* SiGe5N8 in Pm, +2.25% shear strain between [010] and [001]: GLLB-SC effective mass of electrons 0.29 m₀
* NaTl-type LiCd in Fd-3m: LDA calculated Eg 0.00 eV
* VLi8O6 in R-3, no. 148, biaxial ε∥ = +0.75%, (0001) plane: PW91 (remark: doubtful: the average over energy may be far from the value at the Fermi level itself, and can even change the other way) near-Fermi-level density of states (DOS, window half-width ≈ 0.4 eV) 0.241 states/eV per atom
* WSnO5 in I4mm, no. 107, in the TiWO5 lattice: SCAN (remark: doubtful) harmonic mean of the directional hole effective masses 1.402 m₀
* calcium monosilicide in F-43m, no. 216: revPBE near-Fermi-level density of states (DOS, window half-width ≈ 0.2 eV) 3.347 states/eV per atom, average Fermi velocity 1.216 10⁵ m/s
* GeBi4Te7 in P-3m1, at 4 GPa: r²SCAN+rVV10 (remark: without LO-TO splitting) highest Γ-point phonon frequency 165 1/cm
* MoCr2O9 in Cmmm, no. 65: GGA-PBEsol mean atomic volume 13.4 Å3/atom
* Ni4FeLa in P-6m2, no. 187: RPBE calculated Eg 0.00 eV
* HfZr3O8 in Pmm2, no. 25, +3% uniaxial deformation along [001]: HSE06@PBE calculated direct band gap 6.333 eV
* In4PAsSb2 in Cm, no. 8: PET-OMAD-S (machine-learned potential) θD^el 211.5 K
* Al3YB2N6 in P3m1, no. 156: PET-MAD-S 1.6 (machine-learned potential) (remark: without LO-TO splitting) highest Γ-point phonon frequency 1094 1/cm
* SnCaLi in P-6m2, no. 187: GGA-PBEsol formation energy -0.60 eV atom⁻¹
* Bi4SbO4I in C2/m, no. 12: SevenNet-0 (machine-learned potential) formation energy -0.84 eV atom⁻¹
* Sn4S3Se2Te3 in Pm, no. 6: PBE+D3(BJ) calculated Eg 0.00 eV
* Y6ScGaN8 in C2/m, -3% uniaxial strain along [010]: GGA-PBEsol maximum distance from N to its first-shell neighbors 2.505 Å, mean transverse normal strain 0.814 %
* AlBN2 in P3m1, no. 156, biaxial ε∥ = +1%, (0001) plane: GLLB-SC effective mass of electrons 0.49 m₀
* copper: GGA-PBEsol near-Fermi-level density of states (DOS, window half-width ≈ 0.2 eV) 0.298 states/eV per atom, average Fermi velocity 10.87 10⁵ m/s
* HfSnS4 in P2/m, +3% biaxial strain in the (100) plane: optB88-vdW mean atomic volume 23.8 Å3/atom
* Sr2SCl2 in Ibam: PET-MAD-S 1.6+D3(BJ) (machine-learned potential) mean atomic volume 32.2 Å3/atom
* AlB5As6 in Amm2, no. 38: PBE+D3(BJ) near-Fermi-level density of states (DOS, window half-width ≈ 0.4 eV) 0.069 states/eV per atom
* CdSn2SeTe2 in P3m1, no. 156, in the Sn2GeSeTe2 lattice: GGA-PBEsol average nearest-neighbour interatomic distance 2.989 Å, mean Cd-site bond distance (CN = 6) 2.942 Å
* AlGa3InSb5 in Imm2, no. 44: MACE-MPA-0 (machine-learned potential) formation energy -0.15 eV atom⁻¹
* Mg3BiPAs2 in P-6m2, at 1 GPa: HSE calculated Eg 0.00 eV
* Sn2Au3Co3 in P-6m2, no. 187, biaxial ε∥ = +3%, (0001) plane: PW91 near-Fermi-level density of states (DOS, window half-width ≈ 0.2 eV) 1.031 states/eV per atom, spin polarisation near the Fermi level -55.19 %, maximum local spin moment 1.151 μ_B